DFT results

| Formula | Theory | Remark | Result |
|---|---|---|---|
| Mg2La on InAlAs2(001) | r2SCAN with HSE06 band edges | this method failed its lab check | Schottky barrier height for electrons 0.14 eV; Schottky barrier height for holes 1.22 eV |
| Rh(111) on HfO2(111) (baddeleyite type) | r2SCAN+rVV10 | - | equilibrium interfacial distance d0 1.73 angstrom |
| YRh on InAlAs2(001) | r²SCAN | - | interfacial energy per unit area (γ_int) -0.25 J/m2 |
| HoS(100) on a ZnSnAs2(100) substrate | r2SCAN+rVV10 with HSE06 band edges | this method failed a lab check: a barrier's change between two metals on one substrate; 4f levels left out | Schottky barrier height for electrons -0.08 eV; Schottky barrier height for holes 0.72 eV |
| Ru3Cr on amorphous SiO2 | r2SCAN with HSE06 band edges | a learned potential made the glass; doubtful | Schottky barrier height for holes 4.918 eV |
| CaSi on c-BN(110) | r2SCAN with HSE06 band edges | this method failed its lab check | Schottky barrier height for electrons 1.78 eV; Schottky barrier height for holes 4.00 eV |
| ErGa2 on Si(100) | r2SCAN with HSE06 band edges | this method failed its lab check; 4f levels left out | Schottky barrier height for electrons 0.17 eV; Schottky barrier height for holes 0.95 eV |
| Ia-3 AgSbF6(110) on R-3m Ba3V2O8(01-12) | r2SCAN+rVV10 | - | W_sep 0.64 J/m2; minimum atom–atom distance between film and substrate 2.12 angstrom; interface dipole (ID) 1.57 eV |
| I-42d CuAlTe2(001) on F-43m CuI(100), fit 2 | r2SCAN+rVV10 with HSE06 band edges | not checked against measurements | barrier height for holes going from CuAlTe2 to CuI 0.01 eV; barrier height for electrons going from CuI to CuAlTe2 -0.44 eV |
| WB2 on H-terminated diamond(111) | r²SCAN | - | interfacial energy per unit area (γ_int) 0.51 J/m2 |
| crystalline AlV/ZrO2 gate stack, with 7 interfacial O atoms per nm² | r2SCAN with HSE06 band edges | a learned potential made the glass; doubtful | Schottky barrier height for holes 4.14 eV |
| KLaO2(0001)/AgInO2(11-20) | r2SCAN+rVV10 | - | W_sep 0.35 J/m2; minimum atom–atom distance between film and substrate 2.66 angstrom; interface dipole (ID) -2.46 eV |
| BaNb7O9(001) on a Sb2Se3(100) substrate | r2SCAN+rVV10 with HSE06 band edges | this method failed a lab check: a barrier's change between two metals on one substrate | Schottky barrier height for electrons 0.03 eV; Schottky barrier height for holes 1.31 eV |
| β-AlIn0.25Ga0.75O3/β-Al0.25Ga1.75O3 on β-Al0.25Ga1.75O3(001) | a dielectric-dependent hybrid + SOC | - | barrier height for electrons going from β-AlIn0.25Ga0.75O3 to β-Al0.25Ga1.75O3 -0.313 eV; calculated Eg(β-AlIn0.25Ga0.75O3) 5.753 eV; calculated Eg(β-Al0.25Ga1.75O3) 5.297 eV |
| Nb3Si2(110) on an InGaAs2(112) [zincblende (110)] substrate | r2SCAN+rVV10 with HSE06 band edges | this method failed a lab check: a barrier's change between two metals on one substrate | Schottky barrier height for electrons -0.10 eV; Schottky barrier height for holes 0.66 eV |
| Ta2O5(100)/MoN(11-20) | r2SCAN+rVV10 | this method missed its lab check | out-of-plane static dielectric constant of the film 28.0 |